Calculated properties

At the DFT-r2SCAN level, CsCr5Se8 (C2/m) (at 0.5 GPa) shows a distance from Cr to its farthest first-shell neighbor of 2.658 angstrom and a ΔV/V of -0.950 %.
At the DFT-r2SCAN level, CuCoSnS₄ (Imma) (remark: doubtful) shows a CBM effective mass of 0.65 m0.